Computed values

At the ωB97X-D3(BJ) level, the reactant complex of the gas-phase abstraction Cu(P(CH3)3)(acac) + NH2 → Cu(P(CH2)(CH3)2)(acac) + NH3 (doublet; acac: acetylacetonate) shows a C-H distance (bond that the reaction breaks) of 1.10 Å, a C-H Mayer bond order (bond that the reaction breaks) of 0.94, a N-H distance (bond that the reaction forms) of 2.89 Å and a N-H Mayer bond order (bond that the reaction forms) of 0.00.

According to ωB97X-D3(BJ), the gas-phase abstraction by CH₃ from Ni(dmap)2, giving Ni(CH₃N(CH₃)CHCH(CH₃)O)(dmap) and CH₄ (dmap: 1-dimethylamino-2-propoxide) has a C-H distance (new bond in the second product) of 1.10 Å, a C-H Mayer bond order (new bond in the second product) of 1.00 and a Hirshfeld charge on the C in the second product of -0.17 e.

According to ωB97X-D3(BJ), the transition state of the gas-phase abstraction Ru(MeCp)2 + O → Ru(cyclo[C(CH2)CHCHCHCH])(MeCp) + OH (triplet path) has a C-H distance (breaking bond) of 1.25 Å, a C-H Mayer bond order (breaking bond) of 0.64, a O-H distance (forming bond) of 1.29 Å and a O-H Mayer bond order (forming bond) of 0.40.

According to ωB97X-D3(BJ), the gas-phase insertion of Cu(acac) into CH₄ to form CuH(acac)(CH₃) (acac: acetylacetonate) (remark: a species has a lower, rearranged form; a species is a high-lying triplet, not what would really form) has a C-H distance (broken bond, in the product) of 3.21 Å, a C-H Mayer bond order (broken bond, in the product) of 0.00, a Cu-C distance (new bond in the product) of 2.54 Å, a Cu-C Mayer bond order (new bond in the product) of 0.19, a Cu-H distance (new bond in the product) of 1.51 Å and a Cu-H Mayer bond order (new bond in the product) of 0.93.

At the ωB97X-D3(BJ) level, the transition state of the gas-phase abstraction Al(CH3CH(CH3)O)(CH3)2 + O → Al(CH3CH(CH3)O)(CH2)(CH3) + OH (triplet path) shows a C-H distance (breaking bond) of 1.29 Å, a C-H Mayer bond order (breaking bond) of 0.53, a O-H distance (forming bond) of 1.21 Å and a O-H Mayer bond order (forming bond) of 0.43.

According to ωB97X-D3(BJ), the reactant complex of the gas-phase abstraction Ga(C2H5)3 + CF3 → Ga(C2H4)(C2H5)2 + CHF3 (doublet) has a C-H distance (bond that the reaction breaks) of 1.10 Å, a C-H Mayer bond order (bond that the reaction breaks) of 0.97, a C-H distance (bond that the reaction forms) of 3.21 Å and a C-H Mayer bond order (bond that the reaction forms) of 0.00.

At the ωB97X-D3(BJ) level, the transition state of the gas-phase abstraction Rh(C2H4)2(acac) + Cl → Rh(CH3C(O)CHC(CH2)O)(C2H4)2 + HCl (doublet path; acac: acetylacetonate) shows a C-H distance (breaking bond) of 1.31 Å, a C-H Mayer bond order (breaking bond) of 0.50, a Cl-H distance (forming bond) of 1.52 Å and a Cl-H Mayer bond order (forming bond) of 0.53.

At the ωB97X-D3(BJ) level, the reactant complex of the gas-phase abstraction Pt(CH3)3Cp + CH3 → Pt(CH2)(CH3)2Cp + CH4 (doublet) shows a C-H distance (bond that the reaction breaks) of 1.10 Å, a C-H Mayer bond order (bond that the reaction breaks) of 0.95, a C-H distance (bond that the reaction forms) of 3.07 Å and a C-H Mayer bond order (bond that the reaction forms) of 0.00.

At the ωB97X-D3(BJ) level, the complex of Mo(N(CH₃)₂)4 with CH₃ formed ahead of the gas-phase abstraction Mo(N(CH₃)₂)4 + CH₃ → Mo(CH₃NCH₂)(N(CH₃)₂)3 + CH₄ (doublet) shows a C-H distance (bond that the reaction breaks) of 1.10 Å, a C-H Mayer bond order (bond that the reaction breaks) of 0.95, a C-H distance (bond that the reaction forms) of 2.55 Å and a C-H Mayer bond order (bond that the reaction forms) of 0.00.

At the ωB97X-D3(BJ) level, the transition state of the gas-phase abstraction Ru(cymene)(chd) + CH3 → Ru(cyclo[C(C(CH3)2)CHCHC(CH3)CHCH])(chd) + CH4 (doublet path; chd: 1,3-cyclohexadiene, cymene: p-cymene) shows a C-H distance (breaking bond) of 1.28 Å, a C-H Mayer bond order (breaking bond) of 0.52, a C-H distance (forming bond) of 1.43 Å and a C-H Mayer bond order (forming bond) of 0.52.

According to ωB97X-D3(BJ), the reactant-side complex on the gas-phase abstraction pathway from Al(CH₃)₂Cl + Br to Al(CH₂)(CH₃)Cl + HBr (doublet) has a C-H distance (bond that the reaction breaks) of 1.09 Å, a C-H Mayer bond order (bond that the reaction breaks) of 0.94, a Br-H distance (bond that the reaction forms) of 3.36 Å and a Br-H Mayer bond order (bond that the reaction forms) of 0.00.

At the ωB97X-D3(BJ) level, the homogeneous gas reaction B(CH₃)₃ + CH₃ → B(CH₂)(CH₃)₂ + CH₄ (abstraction route) shows a C-H distance (reacting bond in the first reactant) of 1.11 Å, a C-H Mayer bond order (reacting bond in the first reactant) of 0.91 and a Hirshfeld charge on the C at the reaction site in the first reactant of -0.22 e.

According to ωB97X-D3(BJ), the reactant complex of the gas-phase abstraction Ru(CH2CHCHCH2)(PhEt) + F → Ru(cyclo[C(CHCH3)CHCHCHCHCH])(CH2CHCHCH2) + HF (doublet; PhEt: ethylbenzene) has a C-H distance (bond that the reaction breaks) of 1.10 Å, a C-H Mayer bond order (bond that the reaction breaks) of 0.94, a F-H distance (bond that the reaction forms) of 4.00 Å and a F-H Mayer bond order (bond that the reaction forms) of 0.00.

At the ωB97X-D3(BJ) level, the reactant complex of the gas-phase abstraction Ru(CH2CHCH2)2(cod) + OH → Ru(cyclo[CH2CH2CHCHCH2CHCHCH])(CH2CHCH2)2 + H2O (doublet; cod: 1,5-cyclooctadiene) shows a C-H distance (bond that the reaction breaks) of 1.10 Å, a C-H Mayer bond order (bond that the reaction breaks) of 0.93, a O-H distance (bond that the reaction forms) of 2.32 Å and a O-H Mayer bond order (bond that the reaction forms) of 0.02.

At the ωB97X-D3(BJ) level, the reaction of Cu(iPr-amd) with O in the gas phase to form Cu(CH₃CH(CH₃)NC(CH₃)NC(CH₃)CH₃) + OH (iPr-amd: N,N'-diisopropylacetamidinate) shows a C-H distance (reacting bond in the first reactant) of 1.11 Å, a C-H Mayer bond order (reacting bond in the first reactant) of 0.90, a Hirshfeld charge on the Cu in the first reactant of 0.36 e and a Hirshfeld charge on the C at the reaction site in the first reactant of -0.01 e.

At the ωB97X-D3(BJ) level, the gas-phase abstraction Ir(EtCp)(CO)2 + OH → Ir(cyclo[C(CH2CH2)CHCHCHCH])(CO)2 + H2O shows a C-H distance (reacting bond in the first reactant) of 1.10 Å, a C-H Mayer bond order (reacting bond in the first reactant) of 0.97, a Hirshfeld charge on the Ir in the first reactant of 0.04 e and a Hirshfeld charge on the C at the reaction site in the first reactant of -0.12 e.

At the ωB97X-D3(BJ) level, the abstraction reaction CH₃ + Co(acac)2 → CH₄ + Co(CH₃C(O)CHC(CH₂)O)(acac) (gas phase) (acac: acetylacetonate) shows a C-H distance (reacting bond in the first reactant) of 1.10 Å, a C-H Mayer bond order (reacting bond in the first reactant) of 0.95, a Hirshfeld charge on the Co in the first reactant of 0.43 e and a Hirshfeld charge on the C at the reaction site in the first reactant of -0.12 e.

According to ωB97X-D3(BJ), the gas-phase Ga(C₂H₅)₃ + NH₂ → Ga(CH₃CH)(C₂H₅)₂ + NH₃ abstraction transition state (doublet path) has a C-H distance (breaking bond) of 1.37 Å, a C-H Mayer bond order (breaking bond) of 0.51, a N-H distance (forming bond) of 1.38 Å and a N-H Mayer bond order (forming bond) of 0.36.

According to ωB97X-D3(BJ), the transition state of the gas-phase abstraction Al(CH3CH(CH3)O)(CH3)2 + F → Al(CH3C(CH3)O)(CH3)2 + HF (doublet path) has a C-H distance (breaking bond) of 1.31 Å, a C-H Mayer bond order (breaking bond) of 0.54, a F-H distance (forming bond) of 1.34 Å and a F-H Mayer bond order (forming bond) of 0.29.

At the ωB97X-D3(BJ) level, the reactant complex of the gas-phase abstraction Ru(cymene)(tmm) + F → Ru(cyclo[C(CH(CH3)2)CHCHC(CH2)CHCH])(tmm) + HF (doublet; cymene: p-cymene, tmm: trimethylenemethane) shows a C-H distance (bond that the reaction breaks) of 1.10 Å, a C-H Mayer bond order (bond that the reaction breaks) of 0.94, a F-H distance (bond that the reaction forms) of 2.43 Å and a F-H Mayer bond order (bond that the reaction forms) of 0.02.

At the ωB97X-D3(BJ) level, the transition state of the gas-phase abstraction Ru(CH3)Cp(CO)2 + CH3 → Ru(CH2)Cp(CO)2 + CH4 (doublet path) shows a C-H distance (breaking bond) of 1.30 Å, a C-H Mayer bond order (breaking bond) of 0.56, a C-H distance (forming bond) of 1.40 Å and a C-H Mayer bond order (forming bond) of 0.50.